Calculations on an O vacancy with added F near the interface of SiO2 on the polar faces of 4H-SiC (0.9 Å from interface 1 on the amorphous SiO$_2$ side, Si-face (0001) 4H-SiC/SiO$_2$ interface) with HISS (remark: one site in one model; the same calculation in HSE06 missed its lab check) yield a trap energy E$_T$ − E$_V$ for the +1/0 transition, with E$_V$ of 4H-SiC of 3.19 eV.